Calculated properties

HSE06 (relaxed in HSE06) gives a single H substituting for one O in amorphous In–Zn oxide of composition In:Zn = 1:2 (remark: a learned potential made the glass; not checked against measurements; leaves out levels buried in the valence band; some of its traps are shallow in r2SCAN, and may ionise in a larger cell) a scatter (standard deviation) over sites of the occupied Kohn-Sham defect level, q = -1 of 0.30 eV. DD-PBE0 predicts that one H atom captured in an O vacancy in a-InGaZnO_x (In:Ga:Zn = 5:1:6) (remark: a learned potential made the glass; not checked against measurements; leaves out levels buried in the valence band; some of its traps are shallow in r2SCAN, and may ionise in a larger cell) has a scatter (standard deviation) over sites of the occupied Kohn-Sham defect level, q = -1 of 0.29 eV. HSE06 (relaxed in HSE06) gives oxygen vacancy in low-density amorphous InGaZnO<sub>4</sub> (5.24 g/cm³) (remark: a learned potential made the glass; probably too shallow; leaves out levels buried in the valence band) a scatter (standard deviation) over sites of the occupied Kohn-Sham defect level, q = 0 of 0.23 eV. HSE06 (relaxed in HSE06) predicts that an O vacancy in amorphous Ga-Zn oxide (Ga:Zn = 1:2) (remark: a learned potential made the glass; probably too shallow; leaves out levels buried in the valence band) has a scatter (standard deviation) over sites of the occupied Kohn-Sham defect level, q = 0 of 0.28 eV. HSE06 (relaxed in HSE06) gives a single H substituting for one O in amorphous In–Ga oxide of composition In:Ga = 1:5 (remark: a learned potential made the glass; not checked against measurements; leaves out levels buried in the valence band; some of its traps are shallow in r2SCAN, and may ionise in a larger cell) a scatter (standard deviation) over sites of the occupied Kohn-Sham defect level, q = -1 of 0.35 eV. HSE06 predicts that interstitial H in amorphous In-Ga-Zn-O with an In:Ga:Zn atomic ratio of 10:1:1 (remark: a learned potential made the glass; not checked against measurements; leaves out levels buried in the valence band; some of its traps are shallow in r2SCAN, and may ionise in a larger cell) has a standard deviation over sites of the filled Kohn-Sham defect level (charge -1, as a hydroxyl beside two trapped electrons) of 0.37 eV.